Calculated properties

We ran TASK on carbon substituting for oxygen near the interface of amorphous HfO2 on amorphous In3GaZn2O8 (within non-crystalline In3GaZn2O8, 6.4 Å from interface no. 2) (remark: one site in one model; the glass itself may hold the carrier; includes a wider rearrangement of the stack; the same calculation in HSE06 missed its lab check) and found that its defect level (+6/+4) above E_V of a-In3GaZn2O8 is 1.34 eV.